Computed values

ScMg5Ag4 (P4/mmm, no. 123)
functional: DFT-r2SCAN
Mg–Ag nearest-neighbor distance: 2.85 angstrom
Sc–Mg nearest-neighbor distance: 3.23 angstrom

Y6Ga2S (P21/c, no. 14)
functional: DFT-r2SCAN
Y–S nearest-neighbor distance: 2.70 angstrom
Y–Ga nearest-neighbor distance: 2.96 angstrom